First-principles data

- Mo3TaW2 (Cmm2), using the Ti2TaMo3 cell parameters: DFT-HSE06 calculated energy gap 0.00 eV
- Sn2Mn2SrBaSb2 (Amm2): DFT-HSE06 density of states within about 0.4 eV of the Fermi energy 0.300 states/eV per atom, degree of spin polarisation around EF -10.46 %, largest local magnetic moment (spin contribution) 4.536 μB, ΔH_mix relative to BaMnSnSb (Cmcm) and SrMnSnSb (Cmcm) 2.668 meV/atom
- MgPb3GeTe5 (R3m): rev-vdW-DF2 (remark: doubtful: the cell isn't fully relaxed) me* 0.14 m_e
- body-centered cubic SF6, at 4 GPa: DFT (LDA) calculated energy gap 6.36 eV